First-principles data

crystal, space group, case, theory, remark, result
Ba3SiO5, P-43m, "Al substituting for Si, 1 in 4", r2SCAN, -, substitution energy E_sub 2.60 eV
Ir3Ca2Si, "R-3m, no. 166", "neutral Si-site vacancy (V_Si), supercell of 24 atoms", optB86b-vdW, -, electronic DOS in a window of about ±0.4 eV centered on the Fermi energy 0.702 states/eV per atom
AgMgSr2, "P4/mmm, no. 123", "(110) surface plane, 8.3 Å thick film", mBEEF, doubtful: it includes the strain energy of another functional's geometry, E_surf 0.45 J/m²
B5P2AsSb2, R3m, "Sn substituting for Sb (site 2 of 2), 1 in 6", B1WC, -, calculated ε(lowest unoccupied) − ε(highest occupied) 0.000 eV
L12 Cu3Au, -, "Mg dopant on a Cu site (Mg_Cu), 1 in every 24 substituted", HSE06, doubtful, electronic DOS in a window of about ±0.4 eV centered on the Fermi energy 0.242 states/eV per atom
Ba3Ga2Al3, P63/mmc, "In substituting for Ga, 1 in 8", r²SCAN+SOC, -, electronic DOS in a window of about ±0.4 eV centered on the Fermi energy 0.405 states/eV per atom
TiCoAl4, Amm2, -, MACE-MPA-0 (machine-learned potential), -, G_VRH 57.72 GPa; E_Hill 149.2 GPa; Poisson's ratio (Hill) 0.293; polycrystalline longitudinal sound velocity 6.948 km/s; vt (polycrystal) 3.761 km/s; θD^el 511.7 K
Al25Sc2Ti9, "C2, no. 5", pair in the far arrangement, BEEF-vdW, doubtful: it includes the strain energy of another functional's geometry, energy change ΔE on forming the pair from isolated defects 0.590 eV
AgCoHf4, "P4/mmm, no. 123", "Au dopant on an Ag site (Au_Ag), 1 in every 4 substituted", LDA, -, electronic DOS in a window of about ±0.4 eV centered on the Fermi energy 0.779 states/eV per atom; net μ_spin per cell 0.001 μB; largest on-site spin moment 0.000 μB
K2Sn2S5, C2/c, "As substituting for S (site 1 of 3), 1 in 20", r2SCAN, -, cell length a 11.19 angstrom; unit cell dimension b 7.882 angstrom; c-axis lattice parameter 11.67 angstrom; average distance from the dopant site to its 2 nearest neighbors 2.645 angstrom; volume change per atom 1.029 %
arsenic telluride (As2Te3), "P-1, no. 2", -, r²SCAN+D3(BJ), -, cell length a 4.039 angstrom; unit cell dimension b 4.044 angstrom; c-axis lattice parameter 10.19 angstrom
Al4GaPt, "I4_1/amd, no. 141", -, r2SCAN, -, cell length a 5.950 angstrom; c-axis lattice parameter 11.92 angstrom; density 5.869 g/cm3; ⟨dNN⟩ 2.551 angstrom; min. internuclear distance 2.537 angstrom